Simulation summary

Boltzmann transport with scattering in proportion to the density of states (r2SCAN's bands fitted to HSE06's, with spin-orbit coupling) predicts that In4S3 in C2/m (temperature: 600, bands: hse06, doping: 19) has a Seebeck coefficient with 10¹⁹ electrons per cm³ at 600 K, with scattering in proportion to the density of states of -381 μV/K and a Seebeck coefficient with 10¹⁹ holes per cm³ at 600 K, with scattering in proportion to the density of states of 294 μV/K.
Boltzmann transport with scattering in proportion to the density of states (r2SCAN's bands fitted to HSE06's, with spin-orbit coupling) gives BiSbSe3S in Cm (temperature: 600, bands: hse06, doping: 19) a Seebeck coefficient with 10¹⁹ electrons per cm³ at 600 K, with scattering in proportion to the density of states of -330 μV/K and a Seebeck coefficient with 10¹⁹ holes per cm³ at 600 K, with scattering in proportion to the density of states of 275 μV/K.
Boltzmann transport with scattering in proportion to the density of states (r2SCAN's bands fitted to HSE06's, with spin-orbit coupling) gives Mg3Cd5Se16 in R-3 (temperature: 600, bands: hse06, doping: 19) a Seebeck coefficient with 10¹⁹ electrons per cm³ at 600 K, with scattering in proportion to the density of states of -356 μV/K and a Seebeck coefficient with 10¹⁹ holes per cm³ at 600 K, with scattering in proportion to the density of states of 415 μV/K.
Boltzmann transport with scattering in proportion to the density of states (r2SCAN's bands fitted to HSE06's, with spin-orbit coupling) predicts that CdAlSbSe in R3m (temperature: 600, bands: hse06, doping: 19) has a Seebeck coefficient with 10¹⁹ electrons per cm³ at 600 K, with scattering in proportion to the density of states of -102 μV/K and a Seebeck coefficient with 10¹⁹ holes per cm³ at 600 K, with scattering in proportion to the density of states of 199 μV/K.